PET-MAD-S 1.6 (machine-learned potential) predicts that Sn4AgAu2 (R-3m) has a volume of 24.1 A^3/atom. r²SCAN predicts that AlNi3 (Pmmn) has a volume of 11.0 A^3/atom. SevenNet-0+D3(BJ) (machine-learned potential) predicts that TeP2O6Cl2 (P-3) has a volume of 20.4 A^3/atom. r²SCAN gives CoFeMnV (F-43m) (remark: doubtful) a volume of 12.3 A^3/atom. GGA-PBEsol predicts that ordered Hf0.5Zr0.5RuCo4 (P-4m2) has a volume of 12.4 A^3/atom. rev-vdW-DF2 gives NbTi2Te6 (C2/m) a volume of 27.3 A^3/atom. HSEsol gives PtSc6SeS (P-6) a volume of 19.1 A^3/atom. rVV10 gives ZrSe2I2 (C2/m) a volume of 32.9 A^3/atom.